DFT results

Within optB88-vdW//r²SCAN+rVV10, the reaction [C2H3O2]* + Ti(NMe2)4 → NMe2* + [C2H3O2]Ti(NMe2)3* (Ti(NMe2)4 = tetrakis(dimethylamido)titanium) at a full inhibitor layer of acetic acid (bound by AcOH → C2H3O2* + ½ H2; 7.6 per nm²), less one molecule per cell, on bare (0001) face of ruthenium (1.57 nm² cell) (remark: not checked against measurements) is found to have an ETS − E(separated reactants) of 1.73 eV and a surface reaction barrier starting from the adsorbed state of 2.48 eV.

The reaction Mo(NMe2)4 → C8H23MoN4* + H* (by C-H scission; Mo(NMe2)4 = tetrakis(dimethylamido)molybdenum) at a full inhibitor layer of (dimethylamino)trimethylsilane (bound by SiMe3(NMe2) → SiC5H14N* + ½ H2; 2.0 per nm²) on bare (110) face of molybdenum (1.54 nm² cell) was studied in r²SCAN+rVV10 (remark: not checked against measurements), where its ETS − E(separated reactants) equals 0.65 eV, its surface reaction barrier starting from the adsorbed state equals 1.28 eV, its shift of the transition-state energy by the inhibitor, inhibited less uninhibited surface, each at its best site equals 4.60 eV and its ΔE_rxn (separated reactants → adsorbed products) equals 0.24 eV.

The reaction O-H* + HfCp(OMe)3 → O-Hf(C5H5)(OMe)2* + MeOH (HfCp(OMe)3 = (cyclopentadienyl)trimethoxohafnium) on amorphous Ta2O5 with 4.7 OH per 100 Å² of surface (1.27 nm² cell) was studied in optB88-vdW//r²SCAN+rVV10 (remark: r2SCAN+rVV10 missed its lab check on barriers; one patch of a glass that a learned potential made; the slab has a lower form), where its ETS − E(separated reactants) equals -1.75 eV.

Within rev-vdW-DF2//r²SCAN+rVV10, the reaction MoCl5 → MoCl4* + Cl* at a full inhibitor layer of ethanol (bound by EtOH → C2H5O* + ½ H2; 4.7 per nm²) on bare (111) face of copper (1.48 nm² cell) (remark: not checked against measurements; an unconfirmed saddle; the inhibitors move aside, over an unknown barrier) is found to have an ETS − E(separated reactants) of -1.70 eV, a surface reaction barrier starting from the adsorbed state of 0.40 eV and a shift of the transition-state energy by the inhibitor, inhibited less uninhibited surface, each at its best site of 0.69 eV.

The reaction O-H* + Hf(NMe2)4 → O-Hf(NMe2)3* + HNMe2 (Hf(NMe2)4 = tetrakis(dimethylamido)hafnium) at a full inhibitor layer of aniline (bound by aniline + OH* → C6H6N* + H2O; 4.5 per nm²), less one molecule per cell, on amorphous Al2O3 with 7.2 OH per 100 Å² of surface (1.11 nm² cell) was studied in optB88-vdW//r²SCAN+rVV10 (remark: not checked against measurements; from a constrained structure, not a true saddle; one patch of a glass that a learned potential made; the slab has a lower form), where its ETS − E(separated reactants) equals 3.65 eV and its surface reaction barrier starting from the adsorbed state equals 4.65 eV.

The reaction [C2H3O2]* + Mo(PhEt)2 → [C2H3O2]Mo(PhEt)* + PhEt (Mo(PhEt)2 = bis(ethylbenzene)molybdenum) at a full inhibitor layer of acetic acid (bound by AcOH → C2H3O2* + ½ H2; 7.4 per nm²), less one molecule per cell, on bare (110) face of tungsten (1.48 nm² cell) was studied in optB88-vdW//r²SCAN+rVV10 (remark: not checked against measurements; from a constrained structure, not a true saddle; the top may be a constrained point on the way into the layer; the true top may be higher), where its ETS − E(separated reactants) equals 2.61 eV and its surface reaction barrier starting from the adsorbed state equals 3.41 eV.

Within r²SCAN+rVV10, the reaction [C6H6N]* + Ru(tmm)(CO)3 → [C6H6N]Ru(tmm)(CO)2* + CO (Ru(tmm)(CO)3 = tricarbonyl(trimethylenemethane)ruthenium) at a full inhibitor layer of aniline (bound by aniline → C6H6N* + H*; 4.5 per nm²), less one molecule per cell, on bare C54-TiSi2(001) (1.57 nm² cell) (remark: not checked against measurements; from a constrained structure, not a true saddle; the slab has a lower form) is found to have an ETS − E(separated reactants) of 2.47 eV and a surface reaction barrier starting from the adsorbed state of 3.11 eV.

The reaction [C4H9S]* + HfCp2Me2 → Me* + [C4H9S]Hf(C5H5)2Me (HfCp2Me2 = bis(cyclopentadienyl)dimethylhafnium) at a full inhibitor layer of butanethiol (bound by BuSH + OH* → C4H9S* + H2O; 3.3 per nm²), less one molecule per cell, on amorphous HfO2 with 6.7 OH per 100 Å² of surface (1.19 nm² cell) was studied in rev-vdW-DF2//r²SCAN+rVV10 (remark: not checked against measurements; an unconfirmed saddle; one patch of a glass that a learned potential made), where its ETS − E(separated reactants) equals 0.52 eV and its surface reaction barrier starting from the adsorbed state equals 1.26 eV.

Within r²SCAN+rVV10, the reaction O-H* + Ru(EtCp)2 → O-Ru(EtCp)* + EtCpH (Ru(EtCp)2 = bis(ethylcyclopentadienyl)ruthenium) at a full inhibitor layer of hexamethyldisilazane (bound by SiMe3(NHSiMe3) + H* → SiC3H9* + SiC3H11N; 2.8 per nm²), less one molecule per cell, on amorphous SiO2 with 4.1 OH per 100 Å² of surface (1.45 nm² cell) (remark: not checked against measurements; one patch of a glass that a learned potential made; the slab has a lower form) is found to have an ETS − E(separated reactants) of 1.54 eV, a surface reaction barrier starting from the adsorbed state of 2.28 eV, a ΔE_rxn (separated reactants → adsorbed products) of 0.74 eV and a reaction energy including product desorption, relative to the separated reactants of 2.03 eV.

Within PBE0-D3(BJ) on r²SCAN+rVV10 geometries, the reaction B-N + NH3 → B-NH2 + H-N of one molecule with one B-N bond in amorphous SiBCN network in which 8% of the atoms are hydrogen (simulation cell Si28B24N54C8H10) (at one 1.51 Å bond picked for a low product, with the attacked B bonded to 3 N, and the leaving N to 1 B and 2 Si at angles of 96° and 105° to the bond) (remark: barely checked against measurements; the glass is a bond-switching model; other bonds change too; this glass's gap and easiest reactions may be those of defects; probably about 0.2 eV too low, to judge by coupled cluster on molecules; the search may have missed a lower form) is found to have a transition state energy ETS (referenced to the free gas and pristine glass) of 6.33 eV and a ΔE‡ relative to the molecule's lowest minimum beside the bond of 6.97 eV.

The reaction Ru(tmm)(CO)3 → Ru(tmm)(CO)2* + CO (Ru(tmm)(CO)3 = tricarbonyl(trimethylenemethane)ruthenium) at a full inhibitor layer of acetylacetone (enol) (bound by Hacac + OH* → C5H7O2* + H2O; 3.0 per nm²), less one molecule per cell, on hydroxylated monoclinic ZrO2(-111), with 4.5 bridging OH per nm² (1.33 nm² cell) was studied in r²SCAN+rVV10 (remark: not checked against measurements; a spectator ligand has slipped on or left its metal; the reference layer relaxed to a lower form), where its ETS − E(separated reactants) equals 1.33 eV, its surface reaction barrier starting from the adsorbed state equals 1.93 eV, its shift of the transition-state energy by the inhibitor, inhibited less uninhibited surface, each at its best site equals 0.63 eV, its ΔE_rxn (separated reactants → adsorbed products) equals 0.99 eV and its reaction energy including product desorption, relative to the separated reactants equals 1.17 eV.

The reaction Si-CH3 + H2 → Si-H + CH4 of one molecule with one Si-CH3 bond in hydrogenated amorphous silicon carbonitride (SiCN:H) with 39% H (modelled as Si36N22C28H54) (at one 1.87 Å bond picked as typical, with the attacked Si bonded to 2 N and 2 C, and the leaving C to 3 H and 1 Si at angles of 107°, 111° and 115° to the bond) was studied in rev-vdW-DF2 on r²SCAN+rVV10 geometries (remark: barely checked against measurements; the glass is a bond-switching model; other bonds change too; probably about 0.2 eV too low, to judge by coupled cluster on molecules), where its transition state energy ETS (referenced to the free gas and pristine glass) equals 2.79 eV and its ΔE‡ relative to the molecule's lowest minimum beside the bond equals 2.87 eV.

The reaction O-H* + MoF6 → O-MoF5* + HF on Cu2O(100) with 5.6×10¹⁴ cm⁻² bridging OH (copper native oxide model) (1.43 nm² cell) was studied in HSE06-D3(BJ)//r²SCAN+rVV10 (remark: r2SCAN+rVV10 missed its lab check on barriers; a spin crossing wasn't calculated), where its ETS − E(separated reactants) equals -0.74 eV.

Within PBE0-D3(BJ) on r²SCAN+rVV10 geometries, the reaction Si-O + H2 → Si-H + H-O of one molecule with one Si-O bond in organosilica glass (SiCOH) with Si:CH3 = 3:1 (model composition Si30C10O55H30) (at one 1.63 Å bond picked for a low product, with the attacked Si bonded to 3 O and 1 C, and the leaving O to 2 Si at an angle of 145° to the bond) (remark: barely checked against measurements; the glass is a bond-switching model; probably about 0.2 eV too low, to judge by coupled cluster on molecules) is found to have a transition state energy ETS (referenced to the free gas and pristine glass) of 2.52 eV and a ΔE‡ relative to the molecule's lowest minimum beside the bond of 2.60 eV.

The reaction B-O + H2 → B-H + H-O of one molecule with one B-O bond in borophosphosilicate glass with three B and two P to 14 Si (modelled as Si28B6P4O75) (at one 1.37 Å bond picked for a low transition state, with the attacked B bonded to 3 O, and the leaving O to 1 B and 1 Si at an angle of 129° to the bond) was studied in rev-vdW-DF2 on r²SCAN+rVV10 geometries (remark: barely checked against measurements; the glass is a bond-switching model; probably about 0.2 eV too low, to judge by coupled cluster on molecules; the highest of 2 saddles), where its transition state energy ETS (referenced to the free gas and pristine glass) equals 1.76 eV and its ΔE‡ relative to the molecule's lowest minimum beside the bond equals 1.29 eV.

The reaction Ta(NtBu)(NMe2)3 → TaC10H27N4* (in which the surface's N-Si bond parts; Ta(NtBu)(NMe2)3 = (tert-butylimido)tris(dimethylamido)tantalum) on amorphous Si3N4 surface with 4.3 NH2 nm⁻² and 4.3 NH nm⁻² (1.16 nm² cell) was studied in rev-vdW-DF2//r²SCAN+rVV10 (remark: r2SCAN+rVV10 missed its lab check on barriers; its edge-sharing tetrahedra may be unusually reactive; one patch of a glass that a learned potential made; the slab has a lower form), where its ETS − E(separated reactants) equals 0.27 eV.